Simulation summary

Q: What does HSE06 give for a Sn_{As} center in Sc4SiAsS2 (space group P2/m) (site fraction 1/4) (remark: doubtful: the average over energy may be far from the value at the Fermi level itself, and can even change the other way)?
A: The density of states within about 0.4 eV of the Fermi energy is 0.200 states/eV per atom.

Q: What does GW (G0W0 from r2SCAN) give for Rh substituting for Cu in CuCNS (space group P63mc) (5.56% Rh)?
A: The theoretical gap between the highest occupied and lowest unoccupied levels is 1.570 eV.

Task: estimate the r2SCAN result for a Sn_{In} center in AlGa2InSb4 (space group C2) (site fraction 1/6).
Answer: theoretical largest energy gap near the Fermi level 0.363 eV and theoretical gap between the highest occupied and lowest unoccupied levels 0.000 eV

Task: estimate the r2SCAN result for the (101) surface of Hf4NiSi (space group P4/mcc) (6.0 Å film).
Answer: workfunction 3.6 eV

Task: estimate the HSE06 result for an Ag_{Ti} center in Al4TaTi (space group Cmcm) (site fraction 1/6).
Answer: ΔE_sub 1.9 eV

Q: What does HSEsol give for ZnCaBaAs2(110) (space group Cmc2_1) (film 4.2 angstroms in thickness)?
A: The conduction band minimum below the vacuum level is 1.8 eV.

Q: What does PBEsol give for a neutral Ag_{Rh} center in Ag7Rh (space group Fm-3m) (silver-rich, 32 atoms/cell)?
A: The defect formation energy is -0.1 eV.

Task: estimate the PBEsol result for RbH2OF(010) (space group Pnma) (film 4.1 angstroms in thickness) (remark: doubtful: the cells may differ in a second way, such as a distortion that only some of them made, so their differences needn't come from the stated change).
Answer: theoretical VBM–CBM gap 5.0 eV

Q: What does r2SCAN give for AlSb(010) (space group Cm) (film 8.0 angstroms in thickness) (remark: doubtful: it includes the strain energy of another functional's geometry)?
A: The γ_surf is 0.1 J/m2.

Task: estimate the PET-OMAD-S (machine-learned potential) result for a neutral Li_{i} center in Na2CS3 (space group C2/c) (36-atom supercell, referenced to the pure elements).
Answer: defect formation energy -1.1 eV

Q: What does PET-OMat-S (machine-learned potential) give for HfFeIrGa (space group F-43m)?
A: The polycrystalline shear modulus in the Voigt-Reuss-Hill approximation is 87.69 GPa, the E_VRH is 228.1 GPa, the elastic tensor component C11 is 300.0 GPa, the elastic tensor component C12 is 135.7 GPa, the elastic tensor component C44 is 91.59 GPa and the νH is 0.300.

Task: estimate the PET-OMat-S (machine-learned potential) result for a neutral As_{Ga} center (site 1 of 2) in Ga3InAs4 (space group Pmm2) (32-atom supercell, referenced to the pure elements).
Answer: defect formation energy 1.7 eV

Task: estimate the WC result for the (10-10) surface of Fe2Co2PtNi (space group P-3m1) (14.0 Å film).
Answer: density of states within about 0.2 eV of the Fermi energy 0.780 states/eV per atom, spin polarization P close to the Fermi level -52.44 % and max. atomic spin moment ms 2.861 Bohr magnetons

Task: estimate the r2SCAN result for a Si_{Ge} center in Ir2LaGe (space group I4_1/amd) (Si doping level: 12.5%).
Answer: cell parameter a 4.187 angstrom, cell parameter along the c axis 35.95 angstrom, average bond length at the dopant site (5 nearest neighbors) 2.410 angstrom and change in cell volume per atom -0.545 %

Task: estimate the vdW-DF-cx result for the (10-10) surface of CaLa2Ag6 (space group P6/mmm) (7.1 Å film) (remark: doubtful: it includes the strain energy of another functional's geometry).
Answer: γ_surf 1.3 J/m2

Task: estimate the HSE06 result for Co3Pd (space group I4/mmm) (remark: doubtful: it relaxed to a cell whose proportions differ from the given one's by over 8%).
Answer: density of states within about 0.4 eV of the Fermi energy 0.444 states/eV per atom, spin polarization P close to the Fermi level -57.51 % and max. atomic spin moment ms 2.181 Bohr magnetons